CaPd$_{2}$F$_{11}$ [I4/mcm] / DFT-r2SCAN / occupation n_4d per Pd atom: 7.4 / normalized first moment of the occupied Pd 4d projected density of states about E$_{F}$: -3.88 eV / occupation n_2p per F atom: 5.5 / normalized first moment of the occupied F 2p projected density of states about E$_{F}$: -2.51 eV